| compound | case | functional | remark | result |
|---|---|---|---|---|
| amorphous InGaZnO4 with 6.9 OH per nm² | band of the Ga-O stretch of OH bonded to Ga (mixed with the bend of OH bonded to two Zn; the lower in wavenumber of 2 such; 2 modes per cell) at the reacting site before the step O-H* + MoO2Cl2 → O-MoO2Cl* + HCl, 1.2 nm² cell | DFT-PBEsol | not checked against measurements; one small patch, and a learned potential made the glass | infrared intensity (per cell, field normal to the surface) 31 km/mol |
| bare Mo(110) | band of the antisymmetric W-F stretch of F bonded to Mo and W (2 modes per cell) at the reacting site before the step WF5* → WF4* + F* (earlier: WF6 dissociates at its bond to F), 1.1 nm² cell | DFT-PBEsol | not checked against measurements | infrared intensity (per cell, field normal to the surface) 0.2 km/mol |
| hydroxylated α-Al2O3(0001) slab bearing 15.3 bridging OH per square nanometer of surface | band of the symmetric C-H stretch of CH2 bonded to two C (one mode per cell) at the reacting site after the step Ru(chd)(CO)3 → Ru(chd)(CO)2* + CO (chd = 1,3-cyclohexadiene), in-plane cell area of 1.4 nm² | DFT-PBEsol | not checked against measurements; the product may have lower forms | infrared intensity (per cell, field normal to the surface) 37 km/mol |
| 2×1-reconstructed (100) face of silicon with one hydrogen atom chemisorbed on every dimer atom | band of the C-C stretch of CH3 bonded to C (mixed with the N-C stretch of CH3 bonded to N; N-C stretch of CH2 bonded to C and N; the 2nd highest in wavenumber of 3 such; one mode per cell) at the reacting site after the step Si-H* + Hf(NEtMe)4 → Si-Hf(NEtMe)3* + HNEtMe, in-plane cell area of 1.2 nm² | DFT-PBEsol | not checked against measurements; the product may have lower forms | infrared intensity (per cell, field normal to the surface) 0.2 km/mol |
| otherwise H-covered Si0.75Ge0.25(001)-2×1 | band of the antisymmetric Si-H stretch of SiH3 bonded to Si (4 modes per cell) at the reacting site after the step Si2H6(g) → SiH3* + SiH3* (at the two atoms of one dimer (bare Si and bare Si)), 2.4 nm² cell | r2SCAN+rVV10 | not checked against measurements; the product may have lower forms | infrared intensity (per cell, field normal to the surface) 17 km/mol |
| Si0.5Ge0.5(100), with OH on each dimer's Si and H on its Ge, on alternate sides of the row | band of the torsion of CH3 bonded to N (mixed with the skeletal bend at Hf bonded to three N and O; 2 modes per cell) at the reacting site after the step O-H* + Hf(NMe2)4 → O-Hf(NMe2)3* + HNMe2, in-plane cell area of 1.2 nm² | rev-vdW-DF2 | not checked against measurements; one random arrangement of the alloy; the product may have lower forms | infrared intensity (per cell, field normal to the surface) 0.0 km/mol |
| bare Cu(111) surface | band of the rock of CH3 bonded to Si (the highest in wavenumber of 3 such; 3 modes per cell) at the reacting site after the step SiMe3(NMe2) → SiMe3* + NMe2*, in-plane cell area of 0.9 nm² | rev-vdW-DF2 | not checked against measurements; the product may have lower forms | infrared intensity (per cell, field normal to the surface) 37 km/mol |
| hydroxylated (-111)-oriented monoclinic HfO2 surface with 2.3 × 10¹⁴ terminal and 2.3 × 10¹⁴ bridging OH per cm² | band of the Hf-O stretch of OH bonded to two Hf (one mode per cell) at the reacting site before the step O-H* + O-MoO2Cl* → (O)2MoO2* + HCl (earlier: MoO2Cl2 binds at O-H and loses Cl as HCl), in-plane cell area of 1.3 nm² | rev-vdW-DF2 | not checked against measurements; other bonds also changed, which the equation doesn't show; less sure, as it couples to atoms that were held | infrared intensity (per cell, field normal to the surface) 23 km/mol |
| hydroxylated (101) face of α-cristobalite SiO2 with 4.9 OH nm⁻² present as single silanols | band of the Si-O stretch of O bonded to Hf and Si (mixed with the Hf-O stretch of O bonded to Hf and Si; one mode per cell) at the reacting site before the step O-HfBr3* + H2S → O-HfBr2(SH)* + HBr (earlier: HfBr4 binds at O-H and loses Br as HBr), in-plane cell area of 1.6 nm² | r2SCAN+rVV10 | not checked against measurements | infrared intensity (per cell, field normal to the surface) 360 km/mol |
| β-Si3N4(0001) with 6.0 NH2 and 6.0 NH per nm² | band of the rock of CH3 bonded to N (the 2nd highest in wavenumber of 3 such; one mode per cell) at the reacting site after the step N-Hf(NH2)(NMe2)2* + NH3 → N-Hf(NH2)2(NMe2)* + HNMe2 (earlier: Hf(NMe2)4 binds at N-H and loses NMe2 as HNMe2, then NH3 replaces the grafted group's NMe2 with NH2, releasing HNMe2), 1.5 nm² cell | rev-vdW-DF2 | not checked against measurements; the product may have lower forms | infrared intensity (per cell, field normal to the surface) 2.3 km/mol |
| clean (010) surface of the β polymorph of Ga2O3 | band of the antisymmetric C-H stretch of CH3 bonded to Si (4 modes per cell) at the reacting site after the step SiMe3(NMe2) → SiMe3* + NMe2*, in-plane cell area of 1.4 nm² | DFT-PBEsol | not checked against measurements; the product may have lower forms | infrared intensity (per cell, field normal to the surface) 14 km/mol |
| bare Ir(111) | band of the antisymmetric deformation of CH3 bonded to Al (2 modes per cell) at the reacting site before the step Cl* + AlMe2* → AlMe2Cl (earlier: AlMe2Cl monomer dissociates at its bond to Cl), 1.0 nm² cell | r2SCAN+rVV10 | not checked against measurements | infrared intensity (per cell, field normal to the surface) 0.1 km/mol |
| bare Ge(100), with buckled dimers (p(2×2)) | band of the symmetric C-H stretch of CH3 bonded to N (5 modes per cell) at the reacting site after the step Hf(NMe2)4 → Hf(NMe2)3* + NMe2*, 1.3 nm² cell | DFT-PBEsol | not checked against measurements; another conformer than in r2SCAN+rVV10; the product may have lower forms; rough, from few k-points | infrared intensity (per cell, summed over both in-plane directions) 450 km/mol |
| clean GaN(10-10) slab | band of the antisymmetric C-H stretch of CH3 bonded to Si (the highest in wavenumber of 3 such; 2 modes per cell) at the reacting site after the step SiMe3(NMe2) → SiMe3* + NMe2*, in-plane cell area of 1.0 nm² | DFT-PBEsol | not checked against measurements; the product may have lower forms | infrared intensity (per cell, field normal to the surface) 0.0 km/mol |